Simulation summary

LDA gives CdHg2S3 (space group P1) (remark: doubtful: it includes the strain energy of another functional's geometry) an excess enthalpy over a mechanical mixture of P3221 HgS and P3221 CdS of 5.563 meV atom⁻¹.
PBEsol+SOC predicts that Ba3Ti2Te6 (space group I4/mmm) has a mean density of states in a window of roughly ±0.4 eV centred on EF of 0.744 states/eV per atom, a largest single-site spin moment (m_max) of 0.592 Bohr magnetons and a largest orbital moment magnitude on any atom of 0.027 Bohr magnetons.
GGA-PBEsol gives VAu (space group P4/nmm) (at 8 GPa) a softest optical mode frequency at q = 0 (negative if unstable) of 107.5 cm^-1.
r²SCAN predicts that aluminum phosphide (space group P4_2/mnm) (biaxial ε∥ = +1.5%, (100) plane) (remark: without LO-TO splitting) has an ω_max(Γ) of 454 cm^-1.
SevenNet-l3i5+D3(BJ) (machine-learned potential) gives Be4ZnS5 (space group R3m) (remark: without LO-TO splitting) an ω_max(Γ) of 635 cm^-1.
SCAN+rVV10 predicts that CdHfN2 (space group R-3m) (+0.8% biaxial strain in the (0001) plane) has an average volume per atom of 12.6 Å3/atom.
GGA-PBEsol gives Cs2AgAs (space group Cmcm) (+4.5% biaxial strain in the (001) plane, other dimensions held) (remark: without LO-TO splitting) an ω_max(Γ) of 209 cm^-1.
r²SCAN predicts that MoRu2 (space group I4/mmm) has a computed E_gap of 0.00 eV.
vdW-DF-cx gives Rb4SSe (space group P4/mmm) (biaxial ε∥ = -0.5%, (001) plane) a computed E_gap of 1.99 eV.
optPBE-vdW predicts that Pt2AuAl (space group P4/mmm) (in the Pt2CuAl lattice) (remark: doubtful) has a mean Fermi velocity ⟨vF⟩ of 3.891 10⁵ m/s.
LDA predicts that SrPbO2 (space group Pmc2_1) has a frequency of the highest optical mode at Γ in the computed cell of 289.1 cm^-1.
HSE predicts that Ti3Ta2NbW3Al3 (space group Cmm2) has a computed E_gap of 0.00 eV.